DFT results

At the r²SCAN+rVV10 level, a full inhibitor layer of 1-octanethiol (bound by OctSH → C8H17S* + ½ H2) on TiN(100) (clean surface) (1.78 nm² cell, 5.6 molecules per nm²) (remark: the layer may not be full) shows a mean S-Ti bond length to the surface of 2.61 angstrom, a mean Q_Bader of a molecule's largest adsorbed fragment of -0.52 e and a change in the cell's dipole moment from the uninhibited surface (positive if its positive end points outward) of -0.89 e Å.